{"compound": "Ni2Pt3RuW2", "space_group": "Fmmm, orthorhombic", "method": "DFT-r2SCAN", "E_form [eV atom⁻¹]": 0.0}
{"compound": "NiY2Si", "space_group": "Amm2, orthorhombic", "method": "DFT-HSE06", "E_form [eV atom⁻¹]": -0.7}
{"compound": "ZrSc3In2Al2", "space_group": "I4mm", "method": "TPSS", "remark": "doubtful: it includes the strain energy of another functional's geometry", "E_form [eV atom⁻¹]": -0.4}
{"compound": "ordered In0.4Ga0.6As0.8Sb0.2", "space_group": "Cm, monoclinic", "method": "SOGGA", "E_form [eV atom⁻¹]": -0.2}
{"compound": "AlLiS2", "space_group": "I-42d, tetragonal", "method": "DFT (LDA)", "E_form [eV atom⁻¹]": -1.4}
{"compound": "K3La3S3Te2Se", "space_group": "Cm", "method": "r²SCAN+SOC", "E_form [eV atom⁻¹]": -2.0}
{"compound": "Au4Hf", "space_group": "I4/m, tetragonal", "method": "DFT-HSE06", "E_form [eV atom⁻¹]": -0.4}
{"compound": "AlPdMg4", "space_group": "I422, tetragonal", "method": "DFT-PBEsol", "E_form [eV atom⁻¹]": -0.3}